a-Ga-Zn-O (cation ratio Ga:Zn = 1:5), 11 O atoms (those within 4 Å of the defect) at an O vacancy (charge +2; the missing O was bonded to 1 Ga and 3 Zn; nearest metals Zn at 2.2 Å, Zn at 2.4 Å, Zn at 2.8 Å, Ga at 2.9 Å and Ga at 3.1 Å) | r2SCAN (remark: not checked against measurements; a learned potential made the glass; includes a lasting rearrangement of the glass; without the cell's charged background, about 0.2 eV higher per unit of positive charge) | site-averaged initial-state O 1s CLBE shift relative to the same sites without the defect: 0.16 eV
amorphous 4:2:3 indium-gallium-zinc oxide, 17 O atoms (those within 4 Å of the defect) at an O vacancy with one H 2.8 Å away (charge -1; as H on metal; the missing O was bonded to 3 In; the metals nearest to the vacant site are In at 1.9 Å, In at 2.0 Å, In at 2.5 Å, In at 3.1 Å and In at 3.2 Å) | r2SCAN (remark: not checked against measurements; a learned potential made the glass; metals trap two of the electrons, and in HSE06 such forms are almost never as stable as charge +1; without the cell's charged background, about 0.2 eV higher per unit of positive charge) | site-averaged initial-state O 1s CLBE shift relative to the same sites without the defect: -0.09 eV
amorphous In-Ga-Zn oxide (In:Ga:Zn = 2:3:1), 16 non-hydroxyl O atoms (those within 4 Å of the defect) at interstitial H (charge +1; as a hydroxyl; nearest metals Ga at 2.4 Å, Ga at 2.6 Å, In at 2.7 Å, Ga at 2.8 Å and Ga at 3.0 Å) | r2SCAN (remark: not checked against measurements; a learned potential made the glass; without the cell's charged background, about 0.2 eV higher per unit of positive charge) | site-averaged initial-state O 1s CLBE shift relative to the same sites without the defect: -0.01 eV
amorphous 1:4:1 indium-gallium-zinc oxide, 12 O atoms (those within 4 Å of the defect) at interstitial H (charge -1; as H on metal; nearest metals Ga at 1.6 Å, Zn at 2.4 Å, Ga at 2.8 Å, Zn at 2.9 Å and Ga at 3.0 Å) | r2SCAN (remark: not checked against measurements; a learned potential made the glass; usually not the lowest form at this charge; without the cell's charged background, about 0.2 eV higher per unit of positive charge) | site-averaged initial-state O 1s CLBE shift relative to the same sites without the defect: -0.19 eV